formula	space group	system	theory	net magnetization [μ_B/atom]	experiment
CaFeOS	P2₁, monoclinic	-	TASK	0.00	-
rhombohedral BiFeO₃	-	-1% (0001) biaxial strain	PBEsol0	0.00	BiFeO3 (perovskite): saturation moment per atom 0.01 μB (in a saturating field, 5 K, weak ferromagnetism of canted antiferromagnet, epitaxial film, SQUID magnetometry)
CoCu₃	R-3m, rhombohedral	-	GGA-PBEsol	0.38	-